Simulation summary

PBEsol gives cubic Laves phase Cr2Ti (+1% [111] uniaxial strain) a density of states within about 0.2 eV of the Fermi level of 0.541 states/eV per atom, an energy relative to the unstrained cell of 0.865 meV/atom and a uniaxial stress, positive in tension of 2.189 GPa. LDA predicts that NiGe [P63/mmc] (on the lattice of NiSn) has a net moment of 0.00 μB/atom. r²SCAN predicts that AlB2N3 [I-4m2] ((110) biaxial strain, ε = +2.25%) has a strain normal to the (110) plane of -1.674 %. r²SCAN predicts that ordered Hf0.5Ti0.5O2 [P2/c] (in the HfZrO4 lattice) has a mean distance to the nearest neighbour of 2.025 Å and a mean distance from the Ti site to its 6 nearest neighbours of 2.045 Å.